First-principles data

We ran r2SCAN+D3(BJ)-ATM on P on the O site (PO) (site 5 of 8) in BaHf2O5 (space group C2/m) (substitution level 1/30) (remark: doubtful: it includes the strain energy of another functional's geometry) and found that its substitution energy is 6.7 eV.
We ran vdW-DF-cx on Ga on the Au site (GaAu) in Hf5Co2Au (space group I4/mcm) (substitution level 1/4) (remark: doubtful: it includes the strain energy of another functional's geometry) and found that its substitution energy is 0.3 eV.